Computed values

- Ba2GaSe3 (P-1): r2SCAN ΔHf -1.78 eV/atom
- Ru2Pd3Sb5 (P-1): r²SCAN+rVV10 ΔHf -0.34 eV/atom
- CrO2 (Pbcn): r²SCAN+U ΔHf -2.04 eV/atom [experimental value: CrO2 (P42/mnm): formation enthalpy -582 kJ/mol, or -2.01 eV/atom (298 K)]
- MgCoO3 (Fddd): r²SCAN+U ΔHf -1.75 eV/atom
- YGe3N3 (P1): r2SCAN ΔHf -0.56 eV/atom
- Sr2La2FeTi3SiN7 (P21/m): r2SCAN ΔHf -1.46 eV/atom
- RbPaS3 (Cmcm): HSEsol ΔHf -1.74 eV/atom
- Ni2TiSiO6 (R3): r²SCAN+U ΔHf -2.35 eV/atom
- MgNb4FeGa18 (Cmmm): r2SCAN ΔHf -0.17 eV/atom
- Li3Fe2(PO4)3 (R-3): r²SCAN+U ΔHf -2.38 eV/atom
- Hf5Nb3 (Pmmn): r2SCAN ΔHf 0.02 eV/atom
- Ca2YP (P4/nmm): r2SCAN ΔHf -0.93 eV/atom
- Zn3NiTe5 (P3m1): r²SCAN+rVV10 ΔHf -0.33 eV/atom
- Sc2Te2Se (C2/c): r²SCAN+rVV10 ΔHf -1.60 eV/atom
- hauerite (MnS2) (Pa-3): r²SCAN+rVV10 ΔHf -0.74 eV/atom [experimental value: formation enthalpy -223.9 kJ/mol, or -0.7735 eV/atom (298 K)]
- TiNb3Se6 (P6322): r²SCAN+rVV10 ΔHf -1.17 eV/atom
- Cr2Be (I4/mcm): r2SCAN ΔHf 0.14 eV/atom
- NiSc2Se5 (Cm): r²SCAN+rVV10 ΔHf -1.30 eV/atom
- VSbP (Pmma): r²SCAN+rVV10 ΔHf -0.41 eV/atom
- Cu2CTe3 (P21/m): r²SCAN+rVV10 ΔHf 0.01 eV/atom
- GaSnNO4 (Pc): r²SCAN+rVV10 ΔHf -1.61 eV/atom
- ZrMoBC (Cmcm): r2SCAN ΔHf -0.74 eV/atom
- Sr2ZnO2(SeO4) (I4/mcm): r2SCAN ΔHf -1.98 eV/atom
- RbN (Immm): r2SCAN ΔHf -0.07 eV/atom
- Pd3AgGe (Amm2): r2SCAN ΔHf -0.33 eV/atom
- AgTiO2 (Cmc21): r²SCAN+U ΔHf -2.44 eV/atom
- ZnMoN2 (P3m1): r2SCAN ΔHf -0.40 eV/atom
- calcite-type AlBO3: HSE06 ΔHf -2.83 eV/atom
- SrY2NiO5 (Immm): r²SCAN+U ΔHf -3.11 eV/atom
- NiZnP (F-43m): r²SCAN+rVV10 ΔHf -0.20 eV/atom
- PtTi3O8 (Pmmm): HSE06 ΔHf -2.50 eV/atom
- YHf3N3 (R3m): r2SCAN ΔHf -1.71 eV/atom